DFT results

At the rev-vdW-DF2 level, a thin film exposing the (010) face of BeZnTe2 (thickness ≈ 8 Å, indexed as {11-20} in the underlying hexagonal cell, Se substituted for the outermost Te) shows an ionization potential of 5.72 eV.
According to DFT-PBEsol, the (0001) surface of Ti3AsSe3 (P63/m) (3.5 Å film) has an ionization potential of 5.11 eV.
According to GAM, the (010) surface of monoclinic CdZn3S4 (Cm, #8) (thickness t = 7.7 Å) has an ionization potential of 6.26 eV.
According to DFT-HSE06, the (001) surface of ullmannite-type IrSbSe (thickness t = 6.2 Å) has an ionization potential of 5.22 eV.
At the rev-vdW-DF2 level, a nanosheet of trigonal Mg2CoBr6 (P-31m, #162) (thickness 1 layer) shows an ionization potential of 6.34 eV.
According to HISS, the (001) surface of orthorhombic Cs2MnSnTe4 (Fddd, #70) (thickness t = 12.7 Å) has an ionization potential of 5.03 eV.
According to rMGGAC, the (11-20) surface of trigonal Cs3Cl2Br (P-3m1, #164) (thickness t = 12.4 Å) has an ionization potential of 5.62 eV.
According to DFT-r2SCAN, the (100) surface of tetragonal SrTiNiAs2 (I-4m2, #119) (thickness t = 3.9 Å) has an ionization potential of 3.89 eV.
According to r2SCAN+rVV10, the (100) surface of orthorhombic Ca2CdSb2 (Pnma, #62) (thickness t = 10.7 Å) has an ionization potential of 3.32 eV.
According to HISS, the (100) surface of tetragonal Zn2SnSiAs4 (I-42m, #121) (thickness t = 14.2 Å) has an ionization potential of 5.73 eV.
At the HISS+SOC level, a thin film exposing the (100) face of Pb2SnS3 (thickness ≈ 8 Å, indexed as {110} in the underlying cubic cell, Cd substituted for the outermost Pb) shows an ionization potential of 5.52 eV.
According to DFT-PBEsol, the (010) surface of orthorhombic Ga3AlP3As (Pmm2, #25) (thickness t = 9.7 Å) has an ionization potential of 5.27 eV.
According to DFT-HSE06, the (110) surface of Cd2SSe (I41/amd) (3.9 Å film) (remark: doubtful: this k-mesh is coarse for a metal) has an ionization potential of 5.85 eV.
At the r2SCAN+rVV10 level, the (100) surface of tetragonal NaAlI4 (I-4, #82) (thickness t = 7.1 Å) shows an ionization potential of 6.85 eV.
According to r2SCAN+D3(BJ), a nanosheet of rhombohedral In2TeS (R3m, #160) (2-layer) (remark: doubtful) has an ionization potential of 5.93 eV.
According to DFT-HSE06, the (100) surface of Cd2ZnSeTe2 (Cmc21) (6.6 Å film) has an ionization potential of 6.05 eV.
According to HSE12, the (11-20) surface of Na2Li2CaBi2 (R-3m) (4.9 Å film) has an ionization potential of 3.49 eV.
According to DFT-PBEsol, the (010) surface of monoclinic BaN3Cl (P2_1/m, #11) (thickness t = 6.7 Å) has an ionization potential of 5.44 eV.
According to DFT (LDA), a nanosheet of CdCl2-type CdBr2 (3-layer) has an ionization potential of 7.36 eV.
According to MVS, a thin film exposing the (001) face of Sc3Ga2N5 (~8 Å thick ({110} of the parent cubic lattice)) has an ionization potential of 3.09 eV.
According to DFT (LDA), a nanosheet of monoclinic Sb4S2SeTe3 (Cm, #8) (2-layer) (remark: doubtful) has an ionization potential of 6.05 eV.
At the HSE12s level, the (110) surface of tetragonal MgZrNi2Bi2 (I-42d, #122) (thickness t = 4.4 Å) shows an ionization potential of 4.12 eV.
At the DFT-PBEsol level, a sheet of Pt2S3Se shows an ionization potential of 6.06 eV.
At the WC level, the (100) surface of NaMg2AlS4 (I-42m) (9.0 Å film) shows an ionization potential of 5.68 eV.
According to DFT-HSE06, the (010) surface of orthorhombic SrCuCo2F8 (Cmmm, #65) (thickness t = 10.8 Å) has an ionization potential of 6.90 eV.
According to DFT-PBEsol, the (110) surface of monoclinic Tl2Pb2Se3 (C2/m, #12) (thickness t = 8.2 Å) has an ionization potential of 4.63 eV.
According to HISS+SOC, the (100) surface of orthorhombic CdHg2S3 (Cmc2_1, #36) (thickness t = 6.2 Å) has an ionization potential of 6.83 eV.
According to N12-SX, the (110) surface of MgCu2SiS2Se2 (Fmm2) (8.3 Å film) has an ionization potential of 5.89 eV.
At the WC level, the (11-20) surface of LiBa2CuP2 (P-6m2) (6.4 Å film) shows an ionization potential of 2.42 eV.
According to optB88-vdW, the (010) surface of monoclinic CdZnSeTe (Cc, #9) (thickness t = 4.3 Å) has an ionization potential of 5.80 eV.
According to DFT-r2SCAN, the (100) surface of Rb2PdH4 (I4/mmm) (12.0 Å film) has an ionization potential of 4.67 eV.
According to DFT (LDA), the (11-20) surface of Al2AsSb (P3m1) (10.4 Å film) has an ionization potential of 5.22 eV.